Computed values

| compound | system | theory | remark | Bader charge of the Al atom [e] | outward displacement of the Al atom [Å] | length of the Al atom's shortest bond to the surface [Å] | number of the Al atom's remaining bonds to the surface |
|---|---|---|---|---|---|---|---|
| amorphous Al2O3 film surface carrying 7.2 fluorine atoms per nm² | top Al atom (originally bonded to 2 O and 2 F) carrying 1 Br (the surface has 1 F fewer), surface area of 1.11 nm² per cell | r²SCAN+rVV10 | one patch of a glass that a learned potential made; the surface is metastable, as it has a lower form | 2.54 | 0.03 | 1.75 | 3 |